Simulation summary

glassy Zr₀.₆Ta₀.₂₃Ge₀.₁₇O₂.₁₂ by r2SCAN+rVV10 (remark: a learned potential made the glass) => harmonic specific heat at 100 K 0.163 J/(g K), harmonic specific heat at 150 K 0.250 J/(g K), harmonic specific heat at 200 K 0.317 J/(g K), harmonic specific heat at 250 K 0.368 J/(g K), harmonic specific heat at 300 K 0.405 J/(g K), harmonic specific heat at 400 K 0.453 J/(g K)
melt-quenched amorphous Al2O3-ZnO-SiO2 (32.5 mol% Al2O3 and 14.6 mol% SiO2, balance ZnO) by r2SCAN+rVV10 (remark: a learned potential made the glass) => mass density 3.807 g/cm3, elastic modulus 107.585 GPa, average number of nearest neighbors per cation 4.220, mean nearest-neighbour bond distance 1.850 Å, formation energy per atom -2.612 eV/atom
glassy Al₀.₅Nb₀.₅O₂ by r2SCAN+rVV10 (remark: a learned potential made the glass) => harmonic specific heat at 500 K 0.697 J/(g K), harmonic specific heat at 600 K 0.728 J/(g K)
glassy Ge₀.₆₁Ti₀.₃₉Ox by r2SCAN+rVV10 (remark: a learned potential made the glass; this method failed its lab check; its conductivities tend to be low) => thermal conductivity (Allen-Feldman, 300 K) 0.739 W/(m K), thermal diffusivity at 300 K 0.354 mm²/s
glassy hafnium-oxygen (33.3 at.% Hf and 66.7 at.% O), Cu in an interstitial position (Cuᵢ), averaged over sites, Fermi level at top of valence band, copper in equilibrium with its fcc metal by DFT (r2SCAN) (remark: the same calculation in HSE06 failed its lab check; a learned potential made the glass) => formation energy for q = +3 -2.55 eV, formation energy for q = +2 -2.34 eV, formation energy for q = +1 -1.05 eV, formation energy for q = 0 2.93 eV, formation energy for q = -1 6.16 eV
glassy Hf₀.₈La₀.₂Ox by r2SCAN with HSE06's shift (remark: a learned potential made the glass) => theoretical Tauc gap 5.437 eV, refractive index n at λ = 633 nm 2.089
glassy YLaAlOx (Y:La:Al = 86:8:6) by r2SCAN+rVV10 (remark: a learned potential made the glass) => electronic dielectric constant 3.93, static dielectric constant ε0 18.8
amorphous Ga87Sn13 oxide by r2SCAN+rVV10 (remark: a learned potential made the glass; this method failed its lab check; its conductivities tend to be low) => vibrational thermal conductivity at 600 K in the Allen–Feldman model 1.03 W/(m K)
glassy Te₀.₄As₀.₃₈Ge₀.₂₂ by r2SCAN+rVV10 (remark: a learned potential made the glass) => electronic dielectric constant 15.1, static dielectric constant ε0 22.5
glassy aluminum-nitrogen (50 at.% Al and 50 at.% N), Zr atom occupying an Al site (Zr_Al) by hybrid DFT (HSE06) (remark: this method missed its lab check in oxides; a learned potential made the glass; only 3 of 6 sites gave a value) => standard deviation of the vertical -1 → 0 trap level above the valence band edge, taken over sites 0.93 eV
amorphous Ge26Te74 by r2SCAN with HSE06's shift (remark: a learned potential made the glass) => refractive index n at λ = 1550 nm 4.467
melt-quenched amorphous Ni₀.₅Al₀.₂₉B₀.₁₂Si₀.₀₉ by DFT (r2SCAN) (remark: a learned potential made the glass; some cells are partly ordered) => mass density 6.03 g/cm3